Calculated properties

InHf₂N₂ [No. 10]
functional: rVV10
ρ: 9.777 g/cm3
⟨dNN⟩: 2.296 angstrom
unit cell dimension a: 5.422 angstrom
cell parameter along the b axis: 3.252 angstrom
length of lattice vector c: 9.627 angstrom
conventional unit-cell parameter β: 90.16 degrees

BiInRb₂I₆ [No. 146], at 2 gigapascals
functional: DFT-PBEsol
ρ: 5.189 g/cm3
⟨dNN⟩: 3.133 angstrom
shortest I–neighbor distance in the first coordination shell: 3.014 angstrom
distance from I to its farthest first-shell neighbor: 3.157 angstrom
relative change in volume ΔV/V0: -13.51 %

SnHf₂Ba₃O₉ [No. 164]
functional: DFT-r2SCAN
ρ: 7.930 g/cm3
⟨dNN⟩: 2.249 angstrom
unit cell dimension a: 5.884 angstrom
length of lattice vector c: 7.206 angstrom
mean distance between the hafnium site and the 6 closest atoms: 2.084 angstrom

GaAl3BSb5 [R3m]
functional: DFT-r2SCAN
ρ: 4.714 g/cm3
⟨dNN⟩: 2.549 angstrom
unit cell dimension a: 4.242 angstrom
length of lattice vector c: 52.24 angstrom
d_avg (Sb site to first-shell neighbours): 2.601 angstrom

He [Pm-3n]
functional: HSE06+D3
remark: doubtful: two programs disagree under rVV10
ρ: 0.184 g/cm3
⟨dNN⟩: 3.404 angstrom
unit cell dimension a: 6.614 angstrom
d_avg (He site to first-shell neighbours): 3.811 angstrom

Lu3AgO6 [P2/m]
functional: DFT-r2SCAN
ρ: 9.415 g/cm3
⟨dNN⟩: 2.080 angstrom
unit cell dimension a: 3.525 angstrom
cell parameter along the b axis: 5.439 angstrom
length of lattice vector c: 6.858 angstrom
conventional unit-cell parameter β: 102.2 degrees

GaB₄N₄P [No. 160]
functional: DFT-r2SCAN
ρ: 4.096 g/cm3
⟨dNN⟩: 1.630 angstrom
unit cell dimension a: 2.832 angstrom
length of lattice vector c: 35.01 angstrom
mean distance between the gallium site and the 4 closest atoms: 1.858 angstrom

CuPt₂ [No. 139]
functional: DFT-r2SCAN
ρ: 17.84 g/cm3
⟨dNN⟩: 2.643 angstrom
unit cell dimension a: 2.739 angstrom
length of lattice vector c: 11.26 angstrom
mean distance between the platinum site and the 12 closest atoms: 2.730 angstrom